Computed values

We ran r2SCAN+rVV10 on amorphous AsSe (atomic ratio As:Se = 10:90) (remark: a learned potential made the glass) and found that its site-averaged As Born charge is 1.55 e and its site-averaged Se Born charge is -0.17 e. We ran r2SCAN+rVV10 on amorphous BSiGeOx (B:Si:Ge = 44:39:17) (remark: a learned potential made the glass; the cells have voids) and found that its site-averaged B Born charge is 2.23 e, its site-averaged Ge Born charge is 3.17 e, its site-averaged O Born charge is -1.55 e and its site-averaged Si Born charge is 3.23 e. We ran r2SCAN+rVV10 on amorphous LaTiOx (La:Ti = 63:37) (remark: a learned potential made the glass) and found that its site-averaged La Born charge is 4.22 e, its site-averaged O Born charge is -2.51 e and its site-averaged Ti Born charge is 4.26 e. When amorphous Sn–Sb–Se (8 at.% Sn, 27 at.% Sb and 65 at.% Se) is calculated with r2SCAN+rVV10 (remark: a learned potential made the glass), the site-averaged Sb Born charge is 3.20 e, the site-averaged Se Born charge is -1.77 e and the site-averaged Sn Born charge is 3.58 e. We ran r2SCAN+rVV10 on amorphous H50N18Si17C15 at 1.943 g/cm³ (remark: a learned potential made the glass) and found that its site-averaged C Born charge is -0.56 e, its site-averaged H Born charge is 0.03 e, its site-averaged N Born charge is -2.20 e and its site-averaged Si Born charge is 2.78 e. We ran r2SCAN+rVV10 on amorphous HfYZrMgOx (Hf:Y:Zr:Mg = 60:16:16:8) (remark: a learned potential made the glass) and found that its site-averaged Hf Born charge is 4.93 e, its site-averaged Mg Born charge is 2.16 e, its site-averaged O Born charge is -2.49 e, its site-averaged Y Born charge is 3.96 e and its site-averaged Zr Born charge is 5.04 e. When amorphous Hf-Si-O-N (cation ratio Hf:Si = 87:13, N/(N+O) = 0.31) is calculated with r2SCAN+rVV10 (remark: a learned potential made the glass), the site-averaged Hf Born charge is 4.90 e, the site-averaged N Born charge is -3.08 e, the site-averaged O Born charge is -2.57 e and the site-averaged Si Born charge is 3.51 e. When amorphous Hf55Ta34Y11 oxide is calculated with r2SCAN+rVV10 (remark: a learned potential made the glass), the site-averaged Hf Born charge is 5.10 e, the site-averaged O Born charge is -2.49 e, the site-averaged Ta Born charge is 5.91 e and the site-averaged Y Born charge is 4.02 e. When amorphous Si39Se50Te11 is calculated with r2SCAN+rVV10 (remark: a learned potential made the glass), the site-averaged Se Born charge is -1.23 e, the site-averaged Si Born charge is 1.80 e and the site-averaged Te Born charge is -0.80 e. We ran r2SCAN+rVV10 on amorphous Hf64Al29Zr7 oxide (remark: a learned potential made the glass) and found that its site-averaged Al Born charge is 3.03 e, its site-averaged Hf Born charge is 4.87 e, its site-averaged O Born charge is -2.34 e and its site-averaged Zr Born charge is 4.98 e. We ran r2SCAN+rVV10 on amorphous InWZnOx (In:W:Zn = 74:18:8) (remark: a learned potential made the glass) and found that its site-averaged In Born charge is 3.37 e, its site-averaged O Born charge is -2.15 e, its site-averaged W Born charge is 5.83 e and its site-averaged Zn Born charge is 2.21 e. We ran r2SCAN+rVV10 on amorphous Ga–Ge–Se (12 at.% Ga, 24 at.% Ge and 64 at.% Se) (remark: a learned potential made the glass) and found that its site-averaged Ga Born charge is 2.38 e, its site-averaged Ge Born charge is 2.40 e and its site-averaged Se Born charge is -1.35 e. We ran r2SCAN+rVV10 on amorphous Si69P17Ca14 oxide (remark: a learned potential made the glass) and found that its site-averaged Ca Born charge is 2.36 e, its site-averaged O Born charge is -1.62 e, its site-averaged P Born charge is 3.41 e and its site-averaged Si Born charge is 3.25 e. We ran r2SCAN+rVV10 on amorphous BiAlTeOx (Bi:Al:Te = 46:40:14) (remark: a learned potential made the glass) and found that its site-averaged Al Born charge is 2.86 e, its site-averaged Bi Born charge is 3.93 e, its site-averaged O Born charge is -2.23 e and its site-averaged Te Born charge is 3.73 e. When amorphous Si-Mg-O-N (cation ratio Si:Mg = 90:10, N/(N+O) = 0.25) is calculated with r2SCAN+rVV10 (remark: a learned potential made the glass), the site-averaged Mg Born charge is 2.02 e, the site-averaged N Born charge is -2.02 e, the site-averaged O Born charge is -1.72 e and the site-averaged Si Born charge is 3.15 e. When amorphous Si0.545N0.455:H (23 at.% H, ρ = 2.465 g/cm³) is calculated with r2SCAN+rVV10 (remark: a learned potential made the glass), the site-averaged H Born charge is -0.41 e, the site-averaged N Born charge is -2.65 e and the site-averaged Si Born charge is 2.43 e. When amorphous As–Sb–Te–Se (17 at.% As, 27 at.% Sb, 50 at.% Te and 6 at.% Se) is calculated with r2SCAN+rVV10 (remark: a learned potential made the glass), the site-averaged As Born charge is 0.47 e, the site-averaged Sb Born charge is 3.49 e, the site-averaged Se Born charge is -2.60 e and the site-averaged Te Born charge is -1.71 e. We ran r2SCAN+rVV10 on amorphous B0.536N0.464:H (31 at.% H, ρ = 2.405 g/cm³) (remark: a learned potential made the glass; the glass is under strong stress) and found that its site-averaged B Born charge is 1.66 e, its site-averaged H Born charge is -0.03 e and its site-averaged N Born charge is -1.97 e. When amorphous TiAlZrSiOx (Ti:Al:Zr:Si = 59:18:18:5) is calculated with r2SCAN+rVV10 (remark: a learned potential made the glass), the site-averaged Al Born charge is 3.18 e, the site-averaged O Born charge is -2.41 e, the site-averaged Si Born charge is 3.70 e, the site-averaged Ti Born charge is 4.90 e and the site-averaged Zr Born charge is 5.33 e. We ran r2SCAN+rVV10 on amorphous TaBiTiNbOx (Ta:Bi:Ti:Nb = 50:30:12:8) (remark: a learned potential made the glass) and found that its site-averaged Bi Born charge is 4.39 e, its site-averaged Nb Born charge is 5.83 e, its site-averaged O Born charge is -2.56 e, its site-averaged Ta Born charge is 6.15 e and its site-averaged Ti Born charge is 4.95 e. When amorphous Ta54Zr46 oxide is calculated with r2SCAN+rVV10 (remark: a learned potential made the glass), the site-averaged O Born charge is -2.54 e, the site-averaged Ta Born charge is 6.08 e and the site-averaged Zr Born charge is 5.42 e. We ran r2SCAN+rVV10 on amorphous HfNbZrOx (Hf:Nb:Zr = 54:24:22) (remark: a learned potential made the glass) and found that its site-averaged Hf Born charge is 5.16 e, its site-averaged Nb Born charge is 5.92 e, its site-averaged O Born charge is -2.52 e and its site-averaged Zr Born charge is 5.26 e. When amorphous AlTiOx (Al:Ti = 60:40) is calculated with r2SCAN+rVV10 (remark: a learned potential made the glass), the site-averaged Al Born charge is 3.06 e, the site-averaged O Born charge is -2.16 e and the site-averaged Ti Born charge is 4.54 e. When amorphous Al62B20Si11Ca7 oxide is calculated with r2SCAN+rVV10 (remark: a learned potential made the glass), the site-averaged Al Born charge is 2.75 e, the site-averaged B Born charge is 2.13 e, the site-averaged Ca Born charge is 2.42 e, the site-averaged O Born charge is -1.74 e and the site-averaged Si Born charge is 3.11 e.